{"formula": "silicon vacancy near the interface of SiO2 with the two polar faces of 4H-SiC in model 3", "case": "0.6 Å into the 4H-SiC from interface 1, the Si face, (0001), of 4H-SiC against SiO2, at a site bonded to 3 C + 1 O", "xc": "HSE06", "remark": "one site in one model; a metastable level; the defect moves or rebonds away from this site; includes a wider rearrangement of the stack; this method missed its lab check", "defect level (0/-1) above E_V of 4H-SiC [eV]": 2.42, "0/-1 ionization level below the CBM of 4H-SiC [eV]": 0.71, "(0/-1) charge transition level above the a-SiO2 VBM [eV]": 4.94, "E_c − E(0/-1), amorphous SiO2 [eV]": 2.53}